DFT results

When F_O–P_Si in hafnium silicate (HfSiO4) (space group I41/amd, #141) (charge state -4, C1 symmetry) is calculated with PBEsol at r2SCAN's lattice, the bond length P-O (at the defect) is 1.675 Å and the mean distance from F to 2 Hf neighbours (for the defect's F) is 2.134 Å.
We ran HSE on S on O's site in β-Ga2O3 (space group C2/m) (charge +3, spin 1/2, on the O site with 3 Ga at a mean 1.91 Å, about C1 symmetry, nucleus: S with 1 O at 1.58 Å and 2 Ga at 2.36 to 2.51 Å, part of the defect and with the most spin) (remark: this charge is never the stable one) and found that its quadrupole coupling eQVzz/h of ³³S is 43.3 MHz, its field-gradient asymmetry η is 0.68, its net spin on the atom (in its Voronoi cell) is 0.591 electrons, its net s spin on the atom (in its PAW sphere) is 0.015 electrons, its net p spin on the atom (in its PAW sphere) is 0.389 electrons and its net d spin on the atom (in its PAW sphere) is 0.006 electrons.
We ran HSE06-D3(BJ)//r2SCAN+rVV10 on the reaction GaCl3(g) → GaCl2* + Cl* (dissociative adsorption; GaCl2 goes to the As atom and Cl to the Al atom) at two bonded surface atoms (bare Al and bare As) on clean AlAs(110) (1.36 nm² cell) (remark: r2SCAN+rVV10 missed its lab check on barriers; the saddle may be that of another motion) and found that its activation barrier (from the adsorbed state) is 0.69 eV and its transition-state energy (relative to the separated reactants) is -2.24 eV.
When a Cl atom (in Cl4HMo; bonded to Mo; 2.3 Å above the adsorbate-free surface's top heavy atom; one of 3 alike) of reacted MoOCl4 (split into Cl4Mo (on H) and O (on Si)) on Si(100)-(2×1), with one H on each dimer atom (coverage 0.85 per nm²) is calculated with r2SCAN ΔSCF on r2SCAN+rVV10 geometries (remark: its lab check passed, but had no case like this; other products may be lower), the core-level Cl 2p3/2 binding energy (from the vacuum level of the adsorbate-free surface, calibrated to one measured line) is 203.77 eV.
When the SiH2I2 adsorbate on a tetragonal MoSi2(112) slab with Si termination and a pre-existing Br adlayer of 6.5 atoms nm⁻² (surface cell area 1.24 nm²) is calculated with rev-vdW-DF2 (remark: this method missed its lab check on clean surfaces; the surface itself rearranges; the layer has a lower arrangement that the search missed), the adsorption energy (negative if bound) is -0.47 eV and the change in adsorption energy from the clean surface (positive if weaker) is 0.17 eV.
We ran DD-PBE0 on HSE06 geometries on N_O–Cu_i in α-alumina (charge +1, spin 1/2, about C1 symmetry, nucleus: N with 4 Al at 1.88 to 2.00 Å and 1 Cu at 1.90 Å, part of the defect, 1.9 Å from the atom with the most spin) and found that its isotropic ¹⁴N hyperfine coupling a is 14.2 MHz, its axial ¹⁴N hyperfine coupling b (A∥ = a + 2b) is 8.11 MHz, its quadrupole coupling eQVzz/h of ¹⁴N is 1.72 MHz and its net spin on the atom (in its Voronoi cell) is 0.143 electrons.
When hydrogen loss from adsorbed SiHCl3 (SiHCl3* → SiCl3* + H*) on the Si-terminated C54-TiSi2(111) slab carrying 1.7 preadsorbed C6H6/nm² (surface cell area 1.82 nm²) is calculated with RPBE//rev-vdW-DF2 (remark: any barrier to entering the layer is left out; no saddle, as the path falls straight to the products), the energy of the proposed path's top relative to the gas-phase reactant is 0.41 eV.
When Ga_Si–Ga_Si in zincblende SiGe (an ordered alloy, charge -1, spin 1/2, about C2v symmetry, nucleus: Ge with 2 Si at 2.37 Å and 2 Ga at 2.44 Å, with the most spin) is calculated with PBEsol on HSE06 geometries (remark: the cell is far too small for this state; the isotropic part lacks core polarization), the isotropic ⁷³Ge hyperfine coupling a is 0.31 MHz and the axial ⁷³Ge hyperfine coupling b (A∥ = a + 2b) is -4.44 MHz.
When Ga on Zr's site next to Si on Zr's site in monoclinic ZrO2 (space group P21/c) (charge 0, spin 1/2, about C1 symmetry, nucleus: O with 1 Si at 1.64 Å, 1 Ga at 2.04 Å and 1 Zr at 2.19 Å, 4.25 Å from the atom with the most spin) is calculated with PBEsol on HSE06 geometries (remark: a lower, rearranged state exists), the isotropic ¹⁷O hyperfine coupling a is -3.29 MHz, the axial ¹⁷O hyperfine coupling b (A∥ = a + 2b) is -5.61 MHz, the quadrupole coupling eQVzz/h of ¹⁷O is 2.98 MHz and the net spin on the atom (in its Voronoi cell) is 0.034 electrons.
When peracetic acid/HF-mediated oxidation of the Ge-Ge bond of GeH2(OH)-GeH3 (cluster model for Ge) in water (multi-step oxidation pathway, 3 extra explicit waters, 1 mol L⁻¹ pre-associated etchant) is calculated with LC-ωPBE-D3(BJ)/SMD//B3LYP-D4 (remark: this method missed its lab check; the change with temperature is unreliable; ωB97M-V's barriers for Ge and SiGe are far above those from measured etch rates), the log10 of the Eyring rate per bond in s⁻¹ (80 °C, 1 mol/L of preassociated etchant) is -8.5.
When an ordered monolayer of the phosphonic acid C18H39O3P (R-PO(OH)2 → RPO3H* + ½ H2, R = octadecyl) on pristine (100) face of ZrN (packing density 3.82 molecules/nm², 2 per supercell) is calculated with r2SCAN+rVV10 on rev-vdW-DF2 geometries (remark: not checked against measurements), the reaction energy per molecule (from the uncoated surface and the gas, negative if favourable) is -5.69 eV and the work function of the uncoated surface is 2.28 eV.
When an O atom (bonded to 2 Ga and 1 Zn at 1.84 to 2.00 Å) in amorphous Ga-Zn oxide (Ga:Zn = 2:1) (defect-free, quenched sample 6) is calculated with HSE06 on r2SCAN geometries (remark: such values missed their lab check; a learned potential made the glass), the quadrupole coupling C_Q of ¹⁷O is 5.16 MHz.
We ran r²SCAN on vacancy-mediated migration of Co in nickel disilicide (NiSi2) (space group Fm-3m, #225) (Co substituting for Si together with an Si vacancy as the initial state, whose lowest-energy solute-vacancy complex places Co on an Ni site) (remark: not checked against measurements; an upper bound; activation energies built on it missed their lab check) and found that its migration barrier (in all three dimensions) is 2.23 eV and its top of the highest hop in which the guest moves (above the lowest guest-vacancy pair) is 1.81 eV.
We ran HSE06 (partly with r2SCAN force constants) + T-matrix on the Li_Hf defect in monoclinic hafnium oxide (charge state -3) (remark: not checked against measurements; the defect's scattering is probably a little low; a charged defect's resonance can depend on the cell's size; the host's anharmonic force constants fit less well than usual; rough, as an atom is too loosely held to be harmonic) and found that its lowest resonant phonon-scattering frequency (sharp or broad, from the scattering phase shifts) is 2.9 THz.
We ran rev-vdW-DF2 on the band of the rock of CH3 bonded to C (mixed with the C-C stretch of CH3 bonded to C; the 3rd highest in wavenumber of 5 such; 6 modes per cell) at the reacting site after the step O-H* + Hf(OiPr)4 → O-Hf(OiPr)3* + iPrOH on α-cristobalite SiO2(101) with 4.9 single silanols per nm² (1.6 nm² cell) (remark: not checked against measurements; the product may have lower forms) and found that its infrared intensity (per cell, field normal to the surface) is 1.9 km/mol.
When a Zn atom (bonded to 4 O; 2.87 Å from the defect) at interstitial H (charge +1; as a hydroxyl; nearest metals Zn at 2.5 Å, Zn at 2.6 Å, Zn at 2.6 Å, Zn at 2.7 Å and Zn at 2.9 Å) in amorphous In-Zn oxide (In:Zn = 1:2) is calculated with r²SCAN (remark: not checked against measurements; a learned potential made the glass; without the cell's charged background, about 0.2 eV higher per unit of positive charge; with the core hole its sign may differ), the initial-state Zn 1s binding-energy shift (relative to its element's mean in the defect-free film) is 0.36 eV and the initial-state Zn 1s binding-energy shift (relative to the same atom without the defect) is 0.07 eV.